Computed values

At the HSE06 ΔSCF on r2SCAN geometries level, the complex formed by a missing O atom and substitutional Si on the Hf site in monoclinic HfO<sub>2</sub> in P2<sub>1</sub>/c (charge 0, on the O site with 3 Hf at 2.04 to 2.14 Å, atom: Hf with 6 O at 2.01 to 2.16 Å, 2.2 Å from the defect) (remark: such values missed their lab check, which had only other elements; the frozen core may make Hf's shifts 10 to 20% too large) shows a core-level Hf 4f binding-energy shift (relative to the perfect crystal) of 0.26 eV.